[r2SCAN+rVV10] Si₂N₃H (silicon nitride imide) (P6₃/m, #176), (11-20) face: surface energy = 2.41 J m-2
[r2SCAN] Na₄Li₇Cu₃SnTe₉ (C222₁, #20), (910) face: surface energy = 0.34 J m-2
[r2SCAN+U] Zn₂FeScO₅ (P6₃/mmc, #194), (11-20) face: surface energy = 1.32 J m-2
[r2SCAN+rVV10] Ag₃CuTeSe (I2₁3, #199), (100) face (remark: perhaps lowered by a distortion): surface energy = 0.54 J m-2